According to r2SCAN meta-GGA, La2Mn3Si5 (P-1) has a density of states at the Fermi energy of 0.49 per eV per atom.
According to r2SCAN+rVV10, AlCl2F (Immm) has a mean atomic volume of 18.0 Å^3/atom.
According to r2SCAN meta-GGA, Ca10Pt7Si3 (P63/mcm) has a real part of the dielectric function at 633 nm of -8.1 and a dielectric loss factor ε″ at 633 nm wavelength of 16.
At the r2SCAN meta-GGA level, Y2IrPd3In2 (P3m1) shows a hyperbolic spectral bandwidth Δ(ħω) of 0.00 eV and an interband ε_2 averaged over 800–2500 nm of 39.
According to r2SCAN meta-GGA, La2TaIr4Si3 (P-4m2) has a bulk modulus of 175 GPa.
At the r2SCAN meta-GGA level, BaEu2PtO5 (P-4b2) shows a magnetization M of 1.33 Bohr magnetons per atom.
According to r2SCAN with spin–orbit coupling, FeCo5 (Cmmm) has a magnetic anisotropy energy density of 0.26 MJ/m³, a magnetocrystalline anisotropy (MCA) of 0.018 meV per magnetic atom, an anisotropy field of 0.31 T, a hardness parameter κ of 0.27, a theoretical maximum energy product of 439 kJ/m³ and a spin magnetization μ₀M of 2.10 T.
At the r2SCAN meta-GGA level, RuRhGaSi (F-43m) shows a n(Ga 4p) per atom summed over filled states of 2.1, a gallium 4p band centre (filled states only, Fermi level at zero) of -5.47 eV, a n(Si 3p) per atom summed over filled states of 2.5 and a silicon 3p band centre (filled states only, Fermi level at zero) of -5.60 eV.